r2SCAN+rVV10 run on a free-standing (110) film of 7 cation layers cut from tetragonal (P42/nmc) HfO2, indexed on a 3.6 × 3.6 × 5.2 Å cell, bare, held to its symmetry (remark: this method missed its lab check; keeps its phase only while its symmetry is held) finished: (d_1,2 − d_bulk)/d_bulk for cation planes numbered from the surface (mean over both sides of the slab) = 2.6 %, (d_2,3 − d_bulk)/d_bulk for cation planes numbered from the surface (mean over both sides of the slab) = 1.3 %, (d_3,4 − d_bulk)/d_bulk for cation planes numbered from the surface (mean over both sides of the slab) = 0.6 %
r2SCAN+rVV10 run on unsupported 10-cation-layer (111) slab cleaved from ferroelectric o-ZrO2 (Pca21), polarization along c, 1 F⁻ adsorbed on the positive surface and 1 O replaced by F on the negative surface per 46 Å² cell (remark: not checked against measurements) finished: cation layer 1–2 spacing change vs. bulk (layer 1 at the positive polar face) = 0.2 %, cation layer 2–3 spacing change vs. bulk (layer 1 at the positive polar face) = -0.2 %, cation layer 3–4 spacing change vs. bulk (layer 1 at the positive polar face) = -0.1 %, cation layer 4–5 spacing change vs. bulk (layer 1 at the positive polar face) = 0.0 %, cation layer 5–6 spacing change vs. bulk (layer 1 at the positive polar face) = 0.0 %, cation layer 6–7 spacing change vs. bulk (layer 1 at the positive polar face) = 0.0 %
r2SCAN+rVV10 run on freestanding (111)-oriented nonpolar Pbcn Hf0.5Zr0.5O2 thin film with a thickness of 5 cation layers, indexing cell: 4.9 × 5.7 × 5.2 Å, cation order: alternating Hf/Zr planes, biaxial strain: +1.5%, adsorbates: none (remark: this method missed its lab check) finished: cation layer 1–2 spacing change vs. bulk (layer 1 on the higher-E_vac side) = 0.1 %, cation layer 2–3 spacing change vs. bulk (layer 1 on the higher-E_vac side) = 0.4 %, cation layer 3–4 spacing change vs. bulk (layer 1 on the higher-E_vac side) = 0.2 %, cation layer 4–5 spacing change vs. bulk (layer 1 on the higher-E_vac side) = 0.1 %